DFT results

Formula, Space group, System, Functional, Result, lab value
SnSiC2, "P3m1, #156", -, PET-MAD-S 1.6 (machine-learned potential), ΔEf 0.37 eV atom⁻¹, -
Mo2WTa, "P2/m, #10", "(001) biaxial strain, ε = -1%", DFT (PBE), lattice constant a 2.759 angstrom; b lattice parameter 4.460 angstrom; unit-cell parameter c 5.361 angstrom; mass per unit volume 14.21 g/cm^3; average nearest-neighbor distance 2.744 angstrom; shortest bond length from W to its first coordination sphere 2.739 angstrom, -
magnesite (MgCO3), R-3c, -, DFT (PBEsol), computed bandgap 4.92 eV, -
Mn2SmSi2, "I4/mmm, #139", -, DFT (PBEsol), density of states N(E) averaged over approximately EF ± 0.2 eV 2.048 states/eV per atom; near-EF spin polarization 61.09 %; largest local spin magnetic moment μ_spin 5.367 μB, -
titanium aluminide (TiAl), "P-6m2, #187", "(0001) biaxial strain, ε = -1%", LAK, computed bandgap 0.00 eV, "unstrained TiAl (phase not stated): band gap 0 eV (metallic, no gap)"
Cs2Tl2Br3Cl3, Fmm2, -, DFT (r2SCAN), lattice constant a 11.18 angstrom; b lattice parameter 11.67 angstrom; unit-cell parameter c 11.45 angstrom; mass per unit volume 4.537 g/cm^3; average nearest-neighbor distance 2.959 angstrom; shortest bond length from Cl to its first coordination sphere 2.619 angstrom, -
GaAl3O6, "R3, #146", -, PET-MAD-S 1.6 (machine-learned potential), V/N 8.8 Å3/atom, -
Ni2PdCo2Fe5, "P4/mmm, #123", under uniaxial strain of +1.5% in the [001] direction, DFT (PBE), density of states N(E) averaged over approximately EF ± 0.2 eV 1.194 states/eV per atom; near-EF spin polarization -74.92 %; largest local spin magnetic moment μ_spin 2.882 μB, -